Calculated properties

1. OH-terminated α-cristobalite SiO$_{2}$(101) with 4.9 single Si-OH groups per nm², band of the O-H stretch of OH bonded to Si (2 modes per cell) at the reacting site after the step O-MoOCl3* + H → O-MoOCl2* + HCl (earlier: MoOCl4 binds at O-H and loses Cl as HCl), 1.6 nm² cell: PBEsol (remark: the product may have lower forms) mean length of the stretching bonds 0.979 Å